{"formula": "am-HfO₂ with a surface OH concentration of 6.7 per nm²", "case": "C atom (bonded to 2 H, O and C; one of 4 alike) of intact adsorbed Si(OEt)4, at a coverage of 0.84/nm²", "xc": "r2SCAN ΔSCF on r2SCAN+rVV10 geometries", "remark": "its lab check passed, but had no case like this; one small patch, and a learned potential made the glass; a bond of the surface opens", "core-level C 1s binding energy (from the vacuum level of the adsorbate-free surface, calibrated to one measured line) [eV]": 291.13}
{"formula": "Pt(111) (clean surface)", "case": "C atom (in C5H5; bonded to H and 2 C, and to Pt of the surface; one of 5 alike) of the adsorbed product of the step RuCp2 → Ru(C5H5)* + C5H5*, at a coverage of 0.94/nm²", "xc": "PBEsol ΔSCF on r2SCAN+rVV10 geometries", "remark": "its lab check passed, but had no case like this; the program warned about the relaxation's electronic state; the product may have lower forms", "core-level C 1s binding energy (from the Fermi level, calibrated to one measured line) [eV]": 284.44}
{"formula": "Ru(0001), with a quarter layer of O in hcp hollows (2×2)", "case": "C atom (in C8H13Pt; bonded to 3 H and C) of the adsorbed product of the step Pt(MeCp)Me3 → Pt(MeCp)Me2* + Me*, coverage 0.99 per nm²", "xc": "r2SCAN ΔSCF on r2SCAN+rVV10 geometries", "remark": "its lab check passed, but had no case like this; the product may have lower forms; the hole is probably overscreened in this small cell; a charge-transfer final state, so the main line may lie higher", "core-level C 1s binding energy (from the Fermi level, calibrated to one measured line) [eV]": 285.69}
{"formula": "am-SiO₂ with a surface OH concentration of 4.1 per nm²", "case": "C atom (in C12H33HfN4; bonded to 2 H, N and C; C-N 1.46 Å, C-C 1.53 Å; one of 3 alike) of reacted Hf(NEtMe)4 (turned into C12H33HfN4 (with H from the slab, on O)), at a coverage of 0.69/nm²", "xc": "PBEsol ΔSCF on r2SCAN+rVV10 geometries", "remark": "its lab check passed, but had no case like this; one small patch, and a learned potential made the glass; the surface is metastable, as it has a lower form; other products may be lower", "core-level C 1s binding energy (from the vacuum level of the adsorbate-free surface, calibrated to one measured line) [eV]": 290.20}
{"formula": "Mo(110)-(2×1) with 0.5 ML of O in threefold hollow sites", "case": "C atom (bonded to H, 2 C and Mg; C-C 1.39 to 1.44 Å, C-Mg 2.40 Å) of intact adsorbed MgCp2, at a coverage of 0.89/nm²", "xc": "r2SCAN ΔSCF on r2SCAN+rVV10 geometries", "remark": "its lab check passed, but had no case like this; partly dissociated, with a bond stretched by over 18%", "core-level C 1s binding energy (from the Fermi level, calibrated to one measured line) [eV]": 283.92}
{"formula": "clean (110) surface of NiAl", "case": "C atom (bonded to 3 H and C; one of 2 alike) of intact adsorbed acetone, at a coverage of 1.08/nm²", "xc": "r2SCAN ΔSCF on r2SCAN+rVV10 geometries", "remark": "its lab check passed, but had no case like this", "core-level C 1s binding energy (from the Fermi level, calibrated to one measured line) [eV]": 284.21}
{"formula": "bare amorphous InGaZnO4", "case": "C atom (in CH3; bonded to 3 H, and to Ga of the surface) of the adsorbed product of the step AlMe2* → AlMe* + Me* (earlier: AlMe3 monomer dissociates at its bond to Me), coverage 0.86 per nm²", "xc": "HSE06 ΔSCF on r2SCAN+rVV10 geometries", "remark": "its lab check passed, but had no case like this; one small patch, and a learned potential made the glass; the product may have lower forms", "core-level C 1s binding energy (from the vacuum level of the adsorbate-free surface, calibrated to one measured line) [eV]": 289.67}
{"formula": "clean (10-10) surface of AlN", "case": "C atom (bonded to H and 2 O, and to N of the surface) of intact adsorbed HCOOH, at a coverage of 1.08/nm²", "xc": "PBEsol ΔSCF on r2SCAN+rVV10 geometries", "remark": "its lab check passed, but had no case like this; at best metastable, as a reacted form is lower", "core-level C 1s binding energy (from the vacuum level of the adsorbate-free surface, calibrated to one measured line) [eV]": 292.60}
{"formula": "bare Cu(111)", "case": "C atom (in C3H7Cl2Si; bonded to 2 H, C and Si) of reacted Si(nPr)Cl3 (split into C3H7Cl2Si (on Cu) and Cl (on Cu)), coverage 1.14 per nm²", "xc": "PBEsol ΔSCF on r2SCAN+rVV10 geometries", "remark": "its lab check passed, but had no case like this; other products may be lower", "core-level C 1s binding energy (from the Fermi level, calibrated to one measured line) [eV]": 283.91}
{"formula": "Ir(111) (clean surface)", "case": "C atom (in C14H17Ru; bonded to H, 2 C and Ru; one of 4 alike) of reacted Ru(EtCp)2 (split into C14H17Ru (on Ir) and H (on Ir)), at a coverage of 0.98/nm²", "xc": "r2SCAN ΔSCF on r2SCAN+rVV10 geometries", "remark": "its lab check passed, but had no case like this; other products may be lower; a charge-transfer final state, so the main line may lie higher", "core-level C 1s binding energy (from the Fermi level, calibrated to one measured line) [eV]": 284.53}
{"formula": "am-Al₂O₃ with a surface OH concentration of 7.2 per nm²", "case": "C atom (bonded to 2 O and C) of intact adsorbed EtCOOH, at a coverage of 0.90/nm²", "xc": "PBEsol ΔSCF on r2SCAN+rVV10 geometries", "remark": "one small patch, and a learned potential made the glass; the surface is metastable, as it has a lower form; less sure, as electrons probably drifted into a level that the hole pulls down", "core-level C 1s binding energy (from the vacuum level of the adsorbate-free surface, calibrated to one measured line) [eV]": 294.72}
{"formula": "gaseous 3-hexyne", "case": "C atom (bonded to 2 H and 2 C; one of 2 alike), isolated molecule", "xc": "RPBE ΔSCF on r2SCAN+rVV10 geometries", "core-level C 1s binding energy (from the vacuum level, calibrated to one measured line) [eV]": 291.19, "core-level C 1s binding-energy shift (relative to C bonded to 4 H in gaseous CH4) [eV]": 0.35}
{"formula": "hydrogen-passivated Si(100)-2×1 surface with a single H on every dimer atom", "case": "C atom (in C12H30HfN3; bonded to 3 H and C; one of 6 alike) of the adsorbed product of the step Si-H* + Hf(NEt2)4 → Si-Hf(NEt2)3* + HNEt2, at a coverage of 0.85/nm²", "xc": "r2SCAN ΔSCF on r2SCAN+rVV10 geometries", "remark": "its lab check passed, but had no case like this; the product may have lower forms", "core-level C 1s binding energy (from the vacuum level of the adsorbate-free surface, calibrated to one measured line) [eV]": 289.88}
{"formula": "clean (100) surface of TiN", "case": "C atom (bonded to H and 2 C) of intact adsorbed hexafluoroacetylacetone (enol), at a coverage of 0.86/nm²", "xc": "r2SCAN ΔSCF on r2SCAN+rVV10 geometries", "remark": "its lab check passed, but had no case like this; at best metastable, as a reacted form is lower", "core-level C 1s binding energy (from the Fermi level, calibrated to one measured line) [eV]": 284.87}
{"formula": "β-Si3N4(0001) with 6.0 NH2 and 6.0 NH per nm²", "case": "C atom (in C4H12NSi; bonded to 3 H and C; one of 3 alike) of the adsorbed product of the step N-H* + SiH2(NHtBu)2 → N-SiH2(NHtBu)* + tBuNH2, coverage 0.67 per nm²", "xc": "HSE06 ΔSCF on r2SCAN+rVV10 geometries", "remark": "its lab check passed, but had no case like this; the product may have lower forms", "core-level C 1s binding energy (from the vacuum level of the adsorbate-free surface, calibrated to one measured line) [eV]": 289.32}
{"formula": "diamond(111), with one H on each top C atom", "case": "surface C atom (bonded to 4 C; 0.5 Å below the surface's top heavy atom; one of 16 alike)", "xc": "HSE06 ΔSCF on r2SCAN+rVV10 geometries", "core-level C 1s binding energy (from the vacuum level, calibrated to one measured line) [eV]": 288.42, "core-level C 1s binding-energy shift (relative to the substrate's own line) [eV]": 0.19}
{"formula": "Rh(111) (clean surface)", "case": "C atom (bonded to 2 H and 2 C; C-C 1.52 Å) of intact adsorbed BuSH, at a coverage of 1.01/nm²", "xc": "PBEsol ΔSCF on r2SCAN+rVV10 geometries", "remark": "its lab check passed, but had no case like this; at best metastable, as a reacted form is lower", "core-level C 1s binding energy (from the Fermi level, calibrated to one measured line) [eV]": 284.49}